Computed values

Within rVV10, Ta2Hf3Se10 in C2/m, No. 12 is found to have a volume of 24 Å³/atom. Within SCAN+rVV10, Ge2Te in P2_1/m, No. 11 is found to have a volume of 27 Å³/atom. Within r2SCAN meta-GGA, AlZn2Ca4 in R-3m, No. 166 is found to have a volume of 28 Å³/atom. AlFe2MnNb2 in Cmcm, No. 63 was studied in DFT (PBEsol), where its volume equals 13 Å³/atom. InCs2Br4Cl in I4mm, No. 107 was studied in PET-OMat-S+D3(BJ) (machine-learned potential), where its volume equals 40 Å³/atom. BiAg6AsO8 in R3, No. 146 was studied in optB88-vdW (remark: doubtful: it relaxed to a cell whose proportions differ from the given one's by over 8%), where its volume equals 15 Å³/atom. Within MACE-MPA-0 (machine-learned potential), SnHfGe2O8 in Imm2, No. 44 is found to have a volume of 11 Å³/atom. InNiY2 in P4/mmm, No. 123 was studied in DFT (PBEsol), where its volume equals 22 Å³/atom.